DFT results

Crystal  Symmetry  Functional  Remark  Mixing energy relative to SrZnBiF and SrZnAsF in the P4/nmm structure [meV atom⁻¹]
Sr2Zn2BiAsF2  Imma  r2SCAN+D3(BJ)  doubtful: it includes the strain energy of another functional's geometry  18.60